Computed values

* orthorhombic AuCoNbY (Amm2), -1.5% uniaxial strain parallel to [001]: r2SCAN meta-GGA maximum first-shell bond length around yttrium 2.829 angstrom, mean transverse normal strain 0.521 %
* wurtzite-derived zinc silicon nitride, sheared by +6.75% between the [010] and [001] axes: DFT (PBE) hole effective mass (harmonic mean over directions) 1.157 m₀, strain energy E_s 16.48 meV atom⁻¹, shearing stress (τ) 7.381 GPa
* trigonal S₂Se₈Sn₄Zr (P-3m1), under 6 GPa pressure: PBE+D3(BJ) average volume per atom 21.9 Å³ per atom
* monoclinic silicon carbide (SiC) (Cm): PW91 electronic density of states near the Fermi level (within about 0.2 eV) 0.147 states/eV per atom